First-principles data

## orthorhombic Ge₂Si₅C (space group Amm2), neutral silicon vacancy (VSi) (site 3 of 4), supercell size: 32 atoms
DFT (r2SCAN) results
electronic DOS in a window of about ±0.4 eV centered on the Fermi energy: 0.146 states/eV per atom

## D023 MgAg₃ (space group I4/mmm)
SCAN+rVV10 results
remark: doubtful: it includes the strain energy of another functional's geometry
E_form: -0.16 eV/atom

## monoclinic Sn₃Ge₈Si₃ (space group Cm), substitutional gallium impurity at the germanium site (GaGe) (site 5 of 8), 1 out of 16
DFT (r2SCAN) results
ΔE_sub: -0.08 eV

## tetragonal Ta₃Nb₅ (space group P4/mmm), (110) surface plane, 4.6 Å thick film
hybrid DFT (HSE06) results
calculated bandgap: 0.00 eV